First-principles data

* the gas-phase ion-pair formation e⁻ + HfH2F → HfH2⁺ + F⁻ + e⁻: r2SCAN-D4//ωB97X-D3(BJ) (remark: not checked against measurements; a structure keeps a stray imaginary mode) 0 K thermochemical threshold energy 10.97 eV
* Al(Me-amd)(CH<sub>3</sub>)<sub>2</sub>* → Al(CH<sub>3</sub>)<sub>2</sub>* + Me-amd* on Al/Ni-terminated NiAl(110), Me-amd: N,N'-dimethylacetamidinate: optB88-vdW//rev-vdW-DF2 (remark: this method puts whole depositions too far uphill) ΔE<sub>r</sub> (each adsorbed species calculated separately) 0.22 eV
* gaseous HOCH2CH2OH, name: ethylene glycol: ωB97X-D3(BJ) minimum C-O bond length 1.415 Å, largest bond distance r(C–O) 1.427 Å, r(O–H) 0.964 Å, minimum C-H bond length 1.093 Å, largest bond distance r(C–H) 1.099 Å, C-C internuclear distance 1.514 Å
* bare W(110), C atom (bonded to 3 H and O) of intact adsorbed MeOH, coverage 0.88 per nm²: RPBE ΔSCF on r2SCAN+rVV10 geometries (remark: not checked against measurements) core-level C 1s binding-energy shift (relative to C bonded to 3 H and O in gaseous MeOH, after adding the adsorbate-free surface's work function) -1.24 eV
* the aqueous cleavage of the Si-O bond of Si(OH)3-OB(OH)2 (a cluster model of borosilicate glass) by HF with H3O⁺, 3 further explicit waters, etchant at 1 mol/L, its parts already together, an alternative to the lowest path found, associative path: LC-ωPBE-D3(BJ)/SMD//B3LYP-D4 (remark: this method missed its lab check) ΔG‡(25 °C, largest rise from reactants or any earlier minimum) 65.4 kJ mol⁻¹
* an extra O atom in amorphous Ta4N, mean over cells, without zero-point energy: DFT (r2SCAN) (remark: not checked against measurements; a most stable site has a host atom moved to another place, and a lower one may have been missed; for H in metallic glasses such barriers are mostly above the measured ones; a learned potential made the glass) diffusivity activation energy (E<sub>a</sub>) 2.05 eV
* Re at the Σ11 symmetric tilt grain boundary of bcc Mo with boundary plane (332) and tilt axis [1-10], 1 solute atom per 0.93 nm²: DFT (r2SCAN) (remark: this method missed its lab check) ΔE<sub>seg</sub> for the most stable segregation site, bulk Mo substitutional reference (negative = attractive) -0.51 eV
* germanium-doped Hf<sub>0.25</sub>Zr<sub>0.75</sub>O<sub>2</sub>, antipolar orthorhombic phase (Pbca), dopant concentration 6.25% of cation sites, relaxed lattice parameters and positions (zero stress), one Zr<sub>23</sub>Hf<sub>7</sub>Ge<sub>2</sub>O<sub>64</sub> SQS, no configurational averaging: DFT-LDA (remark: not checked against measurements) shortest lattice parameter of the pseudocubic cell 4.971 Å, intermediate-length cell edge in the pseudocubic setting 5.010 Å, longest edge of the pseudocubic cell 5.173 Å
* beta-Si<sub>3</sub>N<sub>4</sub>, rhodium interstitial, M<sub>tot</sub> = 0 μ_B at q = -1, M<sub>tot</sub> = 1 μ_B at q = -2: HISS (remark: one charge is never the lowest (negative U); such values missed their lab check) structural relaxation energy of the q = -1 state from the atomic positions of the q = -2 state 1.07 eV, Huang–Rhys factor S for relaxation in charge state -1 from the geometry of charge state -2 28, effective phonon frequency ħΩ for charge state -1 in the -1/-2 configuration coordinate diagram 33 meV, effective phonon frequency ħΩ for charge state -2 in the -1/-2 configuration coordinate diagram 36 meV, 0 K emission peak width (FWHM) for capture of a VBM hole by the -2 charge state 0.54 eV
* gaseous ZrHF⁻, doublet, anion of: fluorohydridozirconium: ωB97X-D3(BJ) Hirshfeld charge q(Zr) -0.38 e, Hirshfeld charge q(H) -0.27 e, Hirshfeld charge q(F) -0.35 e, Hirshfeld spin on Zr 0.99, Hirshfeld spin on H 0.01, Hirshfeld spin on F 0.01
* *IrO<sub>2</sub> → *IrO + *O over Ir(211): rev-vdW-DF2 Ir–O distance in the transition state, breaking bond 2.44 Å, ν‡ (magnitude of the imaginary frequency, fixed slab) 63 cm⁻¹, net Bader charge of the adsorbate at the transition state -0.69 e, ZPVE correction to the forward barrier height -0.02 eV
* clean Si(001)-2×1, calculated in a cell of four dimers, reaction BH3(g) → BH2* + H* (dissociative adsorption) at the two atoms of one dimer (bare Si and bare Si), 1.18 nm² cell: RPBE//r2SCAN+rVV10 (remark: not checked against measurements) binding energy before reaction (negative if bound) -1.64 eV, reaction energy relative to the separated reactants -1.61 eV
* α-quartz SiO<sub>2</sub>(0001) with 9.7 geminal OH groups per nm², etch step (*O)2Si(OH)2 + HCl(g) → (*O)SiCl(OH)2 + *OH (HCl breaking the Si-O back bond), 1.44 nm² surface cell: rev-vdW-DF2//r2SCAN+rVV10 (remark: r2SCAN+rVV10 missed its lab check on barriers) energy barrier from the adsorbed state 1.72 eV, apparent activation barrier relative to the separated reactants 1.50 eV, activation barrier in the reverse direction 0.45 eV, overall barrier height, max(E<sub>j</sub> − E<sub>i</sub>) for state j after state i 1.72 eV
* perovskite-phase BaTiO<sub>3</sub> with Zr occupying 1 of the Ti sites in 8 formula units, R3m, stress-free, axes a<sub>pc</sub> ≤ b<sub>pc</sub> ≤ c<sub>pc</sub>: PBEsol on r2SCAN+rVV10 geometries (remark: this method missed its lab check) a-axis high-frequency permittivity ε<sub>∞</sub> 5.71, ε^∞_bb 5.71, optical dielectric constant along the c axis 5.71
* I-atom loss on electron ionization of gaseous SiH<sub>2</sub>I (products: SiH<sub>2</sub>⁺ + I + 2 e⁻): PBE0-D3(BJ)//ωB97X-D3(BJ) (remark: not checked against measurements) 0 K thermochemical threshold energy 11.47 eV
* adsorbate-free (111) surface of CoSi<sub>2</sub> with Si/Co/Si as its top three atomic layers, surface Si atom (bonded to 3 Co and 2 Si, and to O of the adsorbate; level with the adsorbate-free surface's top heavy atom; one of 2 alike) beside intact adsorbed SO2, surface coverage 0.91 nm⁻²: PBEsol ΔSCF on r2SCAN+rVV10 geometries (remark: its lab check passed, but had no case like this) Fermi-referenced Si 2p3/2 XPS binding energy calibrated to a single measured peak 99.87 eV, Si 2p3/2 relative binding energy (substrate line set to zero) 0.30 eV
* amorphous In-Ga-Zn-O (In:Ga:Zn = 4:1:1), O atom (bonded to 3 In and 1 Ga; 2.64 Å from the defect) at an O vacancy holding one H (charge +1; as H on metal; the missing O was bonded to 2 In and 2 Ga; nearest metals Ga at 1.8 Å, Ga at 2.0 Å, In at 2.3 Å, In at 2.4 Å and Ga at 3.4 Å): LAK on r2SCAN geometries (remark: such values missed their lab check; a learned potential made the glass) ¹⁷O quadrupolar coupling constant C_Q 3.11 MHz
* wurtzite GaN [P6<sub>3</sub>mc, hexagonal], complex of oxygen incorporated on the nitrogen sublattice and a missing gallium atom, charge 0, spin 1, about Cs symmetry, nucleus: N with 3 Ga at 1.92 to 1.93 Å, with the most spin, mean of 2 alike: PBEsol on HSE06 geometries (remark: the ground state is unsure) isotropic part of the nitrogen-14 hyperfine tensor 11.8 MHz, b(¹⁴N) in A∥ = a + 2b 14.5 MHz, quadrupolar coupling constant C<sub>Q</sub> for nitrogen-14 2.49 MHz, N↑ − N↓ in the atom's Voronoi cell 0.646 electrons
* supported Sb_3 cluster on a single layer of MoS<sub>2</sub>, most stable structure located, not reacted with the substrate: DFT (PBEsol) (remark: the same calculation in r2SCAN+rVV10 missed its lab check) energy released per atom when isolated adatoms aggregate into the cluster (positive if exothermic) 1.72 eV, adatom detachment energy (one atom, final state an isolated adatom) 2.43 eV, cohesive energy per atom of the adsorbed cluster, including its bonding to the surface, vs. free atoms (positive = bound) 2.19 eV
* a free-standing (201) film of 5 cation layers cut from antipolar orthorhombic (Pbca) HfO2, indexed on a 10.0 × 5.2 × 5.0 Å cell, bare: LDA on r2SCAN+rVV10 geometries (remark: not checked against measurements; it may have no barrier to the lower form; only metastable) surface formation energy (mean of both faces) 1.85 J m-2, E<sub>rel</sub> (reference: bulk monoclinic P21/c) 882.9 meV per cation, absolute electrostatic potential energy difference between the vacuum regions on either side of the slab 0.28 eV
* single Sr adatom on free-standing graphene containing a reconstructed V2(555-777) divacancy, relaxed adsorption geometry: r2SCAN+rVV10 net atomic charge of Sr from Bader analysis 1.53 e, site-projected moment of Sr (Hirshfeld scheme) 0.00 Bohr magnetons, total spin magnetic moment 0 Bohr magnetons, shortest Sr-C distance 2.62 Å
* gas-phase dissociative electron attachment e⁻ + Mo(CO)2(CNMe) → Mo(CO)2⁻ + CNMe, CNMe: methyl isocyanide: PBE0-D3(BJ)//ωB97X-D3(BJ) (remark: not checked against measurements) 0 K thermochemical threshold energy 1.36 eV
* a 3-atom Ru cluster on Pt(111), lowest form found, unreacted with the surface: r2SCAN+rVV10 (remark: this method missed its lab check; includes a change of the slab's own moment; the program warned about an electronic state; its magnetic state differs between methods) energy released per atom when isolated adatoms aggregate into the cluster (positive if exothermic) 0.34 eV, adatom detachment energy (one atom, final state an isolated adatom) 0.81 eV
* H adsorbed on clean Al(110), coverage 4.4 nm⁻², reaction H(g) → H(surface), 0.90 nm² surface cell: r2SCAN+rVV10 (remark: this method missed its lab check; a rebuilt layer, which a real surface needn't reach) average ΔE of reaction over the coverage range from zero to the present coverage -2.34 eV